Within r2SCAN+U+rVV10, tetragonal MnGeTeO6 in P4_2nm is found to have a theoretical density of 6.04 g/cm³, an energy relative to the most stable decomposition products of 65 meV per atom and a density of states at the Fermi level of 0.09 per eV per atom. tetragonal NiInC in I4/mmm was studied in DFT-r2SCAN, where its volume equals 16.2 Å3/atom. the monoclinic PdS2O7(100) surface in P2_1/c was studied in r2SCAN+rVV10, where its surface formation energy equals 0.27 J/m2. Ca2TiVO6 in P21/c was studied in r2SCAN+U (remark: the magnetic order is undecided), where its maximum on-site magnetic moment equals 0.79 μ_B, its volume magnetization μ_0M equals 0.00 T and its energy advantage of parallel spin alignment over the best alternative arrangement equals -1 meV per magnetic atom. Within DFT-r2SCAN, the rhombohedral Th2Mn3Al(01-15) surface in R-3m is found to have a surface formation energy of 1.37 J/m2. Within r2SCAN+DMFT at 600 K with a fixed double counting, monoclinic Ti5NbC5 in C2/m is found to have a minimum of the magnetic-ion character at the VBM and at the CBM (DMFT, 0 if gapless or if the gap is set by a wide band) of 0.00 %. Within r2SCAN+rVV10, K18BiP5 in P-6m2 is found to have a volume of 35.9 Å3/atom. the tetragonal FeCo4Ga3(001) surface in P4/mmm was studied in DFT-r2SCAN, where its E_vac − E_F equals 4.46 eV. triclinic CuMoTe2S6 in P1 was studied in r2SCAN+rVV10, where its total magnetic moment per atom equals 0.00 μB per atom. Within DFT-r2SCAN, orthorhombic CoPd2TlH in Pmmm is found to have a G of 46 GPa and an elastic modulus of 124 GPa. Within r2SCAN+U, tetragonal NiReO4 in I4_1md is found to have a maximum on-site magnetic moment of 1.64 μ_B, a volume magnetization μ_0M of 0.18 T, a spin polarization ratio at the Fermi energy (absolute value) of 99 % and an energy advantage of parallel spin alignment over the best alternative arrangement of 7.1 meV per magnetic atom. tetragonal LiMnAl2 in P4/mmm was studied in DFT-r2SCAN, where its volume equals 14.6 Å3/atom. Within DFT-r2SCAN, orthorhombic Ba2CuZrN3 in Cmcm is found to have a theoretical density of 5.34 g/cm³, an energy relative to the most stable decomposition products of 118 meV per atom, a cohesive energy of 4.97 eV/atom and a density of states at the Fermi level of 0.10 per eV per atom. Within diffusion Monte Carlo on cohesion (with LDA's fixed nodes), hexagonal CaSe in P6_3/mmc is found to have a DMC cohesive energy of 4.51 eV/atom. In the lab, CaSe (Fm-3m) shows a cohesive energy of 4.01 eV per atom. hexagonal SrRh2Ge4 in P6_3/mmc was studied in DFT-r2SCAN, where its total magnetic moment per atom equals 0.00 μB per atom. orthorhombic NbSi in Pnma (ISPIN = 1) was studied in DFT-r2SCAN, where its heat of formation equals -0.59 eV/atom.